Within MACE-MPA-0 (machine-learned potential), tetragonal Ti₂WCr₃ [P4/mmm] is found to have an elastic stiffness constant C44 of 32.44 GPa, a Poisson's ratio (Voigt–Reuss–Hill average) of 0.367, a polycrystalline longitudinal sound velocity of 5.591 km/s, a polycrystalline shear wave velocity of 2.565 km/s and a Debye temperature (elastic) of 356.4 K.
Within PET-OMAD-S (machine-learned potential), tetragonal BaSr₃Pd [I4mm] is found to have an elastic stiffness constant C44 of 7.71 GPa, a Poisson's ratio (Voigt–Reuss–Hill average) of 0.218, a polycrystalline longitudinal sound velocity of 2.702 km/s, a polycrystalline shear wave velocity of 1.622 km/s and a Debye temperature (elastic) of 150.1 K.
Within PET-OMAD-S (machine-learned potential), tetragonal ZrTaIr₂ [P4/mmm] is found to have an elastic stiffness constant C44 of 76.62 GPa, a Poisson's ratio (Voigt–Reuss–Hill average) of 0.348, a polycrystalline longitudinal sound velocity of 4.396 km/s, a polycrystalline shear wave velocity of 2.121 km/s and a Debye temperature (elastic) of 279.5 K.
trigonal ordered Mg₀.₅Cd₀.₂₅Zn₀.₂₅O [P3m1] was studied in MACE-MPA-0 (machine-learned potential), where its elastic stiffness constant C44 equals 27.77 GPa, its Poisson's ratio (Voigt–Reuss–Hill average) equals 0.362, its polycrystalline longitudinal sound velocity equals 5.754 km/s, its polycrystalline shear wave velocity equals 2.678 km/s and its Debye temperature (elastic) equals 378.5 K.